DFT results

formula; symmetry; case; functional; remark; result
CaGeS₂; Fd3̄m; -; mBJ; -; hole mass (harmonic mean over directions) 1.170 m_e
C₂H₆O₂; P2₁2₁2₁; -; rVV10; -; hole mass (harmonic mean over directions) 4.403 m_e
Sc2InAl2N5; P-1; -; r²SCAN; -; hole mass (harmonic mean over directions) 0.530 m_e
BaNaBiS₃; P2₁/m; at the lattice parameters of BaAgBiS₃; PBEsol; -; hole mass (harmonic mean over directions) 0.949 m_e
RbLiZnTe2; I-4m2; -; HSE06; doubtful; hole mass (harmonic mean over directions) 0.766 m_e
C22H18O2; P-1; at 2 GPa; LDA; doubtful; hole mass (harmonic mean over directions) 3.440 m_e
Cs₂TiF₂I₄; C2/m; -; MN15-L; -; hole mass (harmonic mean over directions) 1.049 m_e
Mn₂HgS₂Te; Imm2; -; HLE16; "not the ground state; doubtful"; hole mass (harmonic mean over directions) 0.446 m_e
Na₂MgSnSSe₃; Cm; -; PBEsol; doubtful; hole mass (harmonic mean over directions) 1.075 m_e
C₈H₇ClO₂Ru; P1̄; at a pressure of 4 GPa; r²SCAN+D3(BJ); doubtful; hole mass (harmonic mean over directions) 3.240 m_e
Ca₃GeO₅; P4̄3m; -; AK13; doubtful; hole mass (harmonic mean over directions) 2.166 m_e
TaNO; C2/m; -1.6% biaxial strain in the (100) plane; r²SCAN; doubtful; hole mass (harmonic mean over directions) 1.108 m_e
AtBr2F; Cmc21; -; TASK; -; hole mass (harmonic mean over directions) 1.845 m_e
Al2TeO6; P-31m; -3% biaxial strain in the (11-20) plane; HLE16; -; hole mass (harmonic mean over directions) 1.107 m_e
SrHOF; P63mc; -; r²SCAN; doubtful: two programs disagree under PBEsol; hole mass (harmonic mean over directions) 5.672 m_e
BiNbO4; Cmc21; +2% uniaxial strain along [100], other dimensions held; PBEsol; -; "hole mass (harmonic mean over directions) 1.419 m_e; energy relative to the unstrained cell 5.084 meV/atom; uniaxial stress, positive in tension 6.301 GPa"
ordered In₀.₆Ga₀.₄As; C2; at the lattice parameters of In₃Ga₂P₅; PBEsol; -; hole mass (harmonic mean over directions) 0.104 m_e
Cu₄In₂Al₂S₆TeSe; P1; at a pressure of 0.5 GPa; r²SCAN; -; hole mass (harmonic mean over directions) 0.485 m_e
Cs₂AuH₅; I4mm; -; PBEsol+D4; -; hole mass (harmonic mean over directions) 1.171 m_e
Na₂SrSe₂; P3̄m1; (112̄0)-plane biaxial strain: +2%; PBEsol; -; "hole mass (harmonic mean over directions) 0.594 m_e; energy relative to the unstrained cell 3.375 meV/atom; mean in-plane stress, positive in tension 1.141 GPa"
BaSr2Ti3O9; P-3m1; +2.4% uniaxial strain along [11-20], other dimensions held; r²SCAN; doubtful: the result may have an error that comes from the set-up or the analysis; hole mass (harmonic mean over directions) 1.242 m_e
monoclinic Ga2S3; Cc; +3.38% shear strain between [001] and [010]; r²SCAN; doubtful; hole mass (harmonic mean over directions) 0.878 m_e
HgPbZn₈Se₆Te₄; C2; -; r²SCAN; doubtful; hole mass (harmonic mean over directions) 1.566 m_e
BSe; R-3m; at 1 GPa; r²SCAN+D3(BJ); -; hole mass (harmonic mean over directions) 0.503 m_e